Crystal, Method, Remark, Transition level above valence band (0/-1) [eV], Transition level relative to the vacuum level (0/-1) [eV]
substitutional Mo on the B site (Mo_B) in freestanding monolayer h-BN, dielectric-dependent range-separated hybrid r²SCAN, the electrons may not be bound; such values missed their lab check, 6.33, -1.51